First-principles data

Q: What does PBEsol+SOC give for a thin (010)-oriented layer of OZr2 (thickness of about 8 Å, with substitution of the outermost Zr by Sn)?
A: The work function is 4.20 eV.

Task: estimate the GGA-PBEsol result for trigonal Ge2LaMgPd2 (P-3m1, No. 164).
Answer: electronic DOS in a window of about ±0.2 eV centered on the Fermi energy 0.542 states/eV per atom, G_VRH 42.78 GPa, Hill-averaged Young's modulus 112.6 GPa, stiffness matrix element C11 186.6 GPa, stiffness matrix element C12 82.74 GPa and stiffness matrix element C13 63.90 GPa

Task: estimate the GGA-PBEsol result for the (11-20) surface of Y4SeS2 (R-3m) (9.6 Å film).
Answer: E_surf 1.15 J m⁻²

Task: estimate the HSE06 result for the (1 0 0) surface plane of orthorhombic In2O3Ti (Pnma, No. 62) (thickness t = 17.9 Å).
Answer: theoretical energy gap 1.68 eV

Q: What does GGA-PBEsol give for monoclinic Cu5Pt2 (C2/c, No. 15)?
A: The average volume per atom is 12.5 Å³/atom.

Task: estimate the r²SCAN+rVV10 result for the (3 1 1) surface plane of cubic Ni3Si (Pm-3m, No. 221) (thickness t = 4.2 Å).
Answer: electronic DOS in a window of about ±0.2 eV centered on the Fermi energy 0.891 states/eV per atom

Q: What does r²SCAN give for tetragonal AlGa3In4Se8 (P-42m, No. 111)?
A: The a is 8.228 Å and the unit-cell parameter c is 6.090 Å.

Task: estimate the r²SCAN result for the (0 0 1) surface plane of tetragonal Cu2V3 (I4/mmm, No. 139) (thickness t = 20.6 Å).
Answer: mean nearest-neighbour distance 2.527 Å, separation of the film's two opposite outermost atomic planes 19.46 Å and minimum atomic pair distance r_min 2.481 Å

Task: estimate the HSE06 result for a neutral missing Mg atom (site 2 of 2) in monoclinic BeMgSe2 (Cm, No. 8) (pure-element reservoirs, 48-atom supercell).
Answer: E_f 5.12 eV

Task: estimate the LDA result for Ge substituting for Al in BaZn3Al4 (P4/mmm) (1 in 16).
Answer: electronic DOS in a window of about ±0.4 eV centered on the Fermi energy 0.343 states/eV per atom

Task: estimate the HSE06 result for tetragonal RhV2W (P4/mmm, No. 123) (remark: doubtful: it includes the strain energy of another functional's geometry).
Answer: formation energy -0.25 eV/atom

Q: What does BEEF-vdW give for the (0 0 1) surface plane of monoclinic CrGe2LiO6 (C2/c, No. 15) (thickness t = 10.2 Å)?
A: The largest single-site spin moment (m_max) is 2.795 μ_B.

Q: What does PBEsol+DMFT give for orthorhombic AgCuS4Sb (Imma, No. 74)?
A: The largest lasting magnetic moment of any d shell in the paramagnetic regime is 0.071 μ_B and the largest instantaneous d-shell moment m_inst is 0.502 μ_B.

Task: estimate the GGA-PBEsol result for neutral Si on the Ge site (site 5 of 7) in monoclinic CGe7Si4 (Cm, No. 8) (pure-element reservoirs, 36-atom supercell).
Answer: E_f -0.09 eV

Task: estimate the HSE06 result for the (11-20) surface of MgSc2MnO6 (R-3) (7.9 Å film).
Answer: electron affinity 4.03 eV

Q: What does r²SCAN+SOC give for a neutral native La interstitial in tetragonal CLa5Se4 (I4, No. 79) (pure-element reservoirs, 40-atom supercell) (remark: doubtful: it includes the strain energy of another functional's geometry)?
A: The E_f is 3.05 eV.

Task: estimate the r²SCAN result for monoclinic CaCu3O6Sr2 (C2/m, No. 12).
Answer: theoretical energy gap 0.00 eV

Q: What does HSE06 give for the (1 0 0) surface plane of monoclinic Ge2Si5 (C2/m, No. 12) (hydrogen-terminated film, 15.7 Å thick)?
A: The theoretical energy gap is 1.43 eV.

Q: What does WC give for BaHBrCl (Pm) (remark: doubtful: it includes the strain energy of another functional's geometry)?
A: The formation energy is -1.86 eV/atom.

Q: What does GGA-PBEsol give for the (0 0 1) surface plane of monoclinic GaPt2Si (P2_1/m, No. 11) (thickness t = 18.7 Å)?
A: The work function is 4.21 eV.

Task: estimate the r²SCAN result for an As atom occupying a P lattice site in cubic P3Pd (Im-3, No. 204) (1 out of 24).
Answer: electronic DOS in a window of about ±0.4 eV centered on the Fermi energy 0.380 states/eV per atom

Task: estimate the LDA result for a Bi atom occupying a Se lattice site (next to 3 In and 1 Mg) in rhombohedral In4MgMnSe8 (R3m, No. 160) (1 out of 16) (remark: not the ground state; doubtful: it includes the strain energy of another functional's geometry).
Answer: substitutional energy 2.20 eV

Task: estimate the r²SCAN result for an Y atom occupying a Ba lattice site in rhombohedral Ba2LaO6Ru (R-3, No. 148) (1 out of 6) (remark: not the ground state).
Answer: a 6.056 Å, unit-cell parameter c 14.52 Å, average distance from the dopant site to its 9 nearest neighbors 2.684 Å and lattice volume change on a per-atom basis -1.994 %

Task: estimate the MS0 result for PbFCl-type FNdS.
Answer: magnetic moment 1.00 μ_B/atom

Task: estimate the r²SCAN+SOC result for the (0 0 1) surface plane of monoclinic Au4Y (C2/m, No. 12) (thickness t = 9.4 Å).
Answer: theoretical energy gap 0.00 eV

Task: estimate the r²SCAN result for an In atom occupying an Ag lattice site in hexagonal Ag2Au3Bi3 (P6_3/mcm, No. 193) (1 out of 8).
Answer: a 8.592 Å, unit-cell parameter c 5.738 Å, average distance from the dopant site to its 8 nearest neighbors 2.946 Å and lattice volume change on a per-atom basis 0.948 %

Q: What does optB88-vdW give for a neutral missing Au atom (site 4 of 5) in triclinic Au5GaSn4 (P1, No. 1) (pure-element reservoirs, 30-atom supercell) (remark: doubtful: it includes the strain energy of another functional's geometry)?
A: The E_f is 0.34 eV.

Q: What does r²SCAN give for Sr2Ni4GeSi (P-3m1)?
A: The electronic DOS in a window of about ±0.4 eV centered on the Fermi energy is 0.568 states/eV per atom.

Task: estimate the LDA result for Ge2ZrTiO6 (R3m).
Answer: theoretical maximum bandgap in the neighbourhood of the Fermi energy 2.212 eV and theoretical energy gap between occupied and unoccupied states 2.212 eV

In experiments on undoped GeO2 (rutile, P42/mnm), the optical gap is 5.35 eV (direct-allowed transition).
Q: What does HSE06 give for a vanadium atom occupying a Ge lattice site in tetragonal GeO2 (I4/m, No. 87) (dopant: V, 25%) (remark: doubtful)?
A: The theoretical maximum bandgap in the neighbourhood of the Fermi energy is 1.770 eV.

Q: What does LDA give for the (0 1 0) surface plane of monoclinic CuInY4 (P2_1/m, No. 11) (thickness t = 3.5 Å)?
A: The electronic DOS in a window of about ±0.2 eV centered on the Fermi energy is 1.525 states/eV per atom.

Task: estimate the GGA-PBEsol result for rhombohedral CSc3 (R-3m, No. 166).
Answer: formation energy -0.30 eV/atom